At the HSE06 hybrid DFT level, the Tl_i^0 defect in intermetallic La5Tl3 (space group No. 15) (supercell of 32 atoms) shows a density of states within about 0.4 eV of the Fermi energy of 0.683 states/eV per atom.

According to HSE06 hybrid DFT, Ge2Mg2SeS2Te (space group Cm) has a formation energy per atom of -0.69 eV/atom.

At the r2SCAN+D3(BJ)-ATM level, a (100)-oriented surface of Ra2PdO3 (radium palladium oxide) (space group No. 71) (film thickness 7.9 Å) shows a density of states within about 0.2 eV of the Fermi energy of 0.193 states/eV per atom.

According to HSE06 hybrid DFT, the Ge_i^0 defect in GeSi7 (space group No. 115) (64-atom cell, Ge-rich growth conditions) (remark: doubtful: it includes the strain energy of another functional's geometry) has a formation energy E_f of 4.75 eV.